Computed values

Q: What does r2SCAN on HSE06 geometries give for Cr on Hf's site in HfZrO4 (space group Pc) (polar orthorhombic phase, Hf and Zr in alternate (001) planes, charge 0, spin 1, about C1 symmetry)?
A: The net spin on all the Cr atoms is 2.02 electrons, the net spin on all the Hf atoms is 0.01 electrons, the net spin on all the O atoms is -0.05 electrons and the net spin on all the Zr atoms is 0.02 electrons.